{"compound": "monoclinic WMoTe4", "space_group": "C2/m, No. 12", "method": "rev-vdW-DF2", "remark": "doubtful", "hole conductivity effective mass (directional harmonic mean) [m_0]": 1.503}
{"compound": "ScInN2", "space_group": "R-3m", "method": "r²SCAN", "hole conductivity effective mass (directional harmonic mean) [m_0]": 0.426}
{"compound": "Ga2SeS", "system": "ultrathin sheet", "method": "r²SCAN", "hole conductivity effective mass (directional harmonic mean) [m_0]": 3.032}
{"compound": "rhombohedral Si3Ge3N8", "space_group": "R-3m, No. 166", "method": "revPBE+D3", "hole conductivity effective mass (directional harmonic mean) [m_0]": 0.813}